According to r²SCAN+rVV10, barium thorium oxide in Imma has a net magnetization of 0.0 μB/atom.
At the r²SCAN level, Sr2Sb2O2S3 in C2/m shows a net magnetization of 0.0 μB/atom.
At the r²SCAN level, Na2Ti3Cl8 in R3m shows a net magnetization of 0.0 μB/atom.
According to GGA-PBE, CrV2N3 in P-62m has a net magnetization of 0.0 μB/atom.
According to r²SCAN+D4, BPH3F5 in P-1 has a net magnetization of 0.0 μB/atom.
At the r²SCAN level, BaHg2InTe4 in P222 shows a net magnetization of 0.0 μB/atom.
At the GGA-PBEsol level, Rh2Pt in C2/m shows a net magnetization of 0.0 μB/atom.
At the GGA-PBE level, Cu2Cr2B2O11 in C2/m shows a net magnetization of 0.0 μB/atom.
According to r²SCAN, hexagonal yttrium(III) phosphate has a net magnetization of 0.0 μB/atom.
According to r²SCAN+rVV10, calcium indium sulfide in Imma has a net magnetization of 0.0 μB/atom.
At the r²SCAN+rVV10 level, Rb3PSe4 in I-43m shows a net magnetization of 0.0 μB/atom.
At the r²SCAN+rVV10 level, CoRhTe2I2 in Cm shows a net magnetization of 0.0 μB/atom.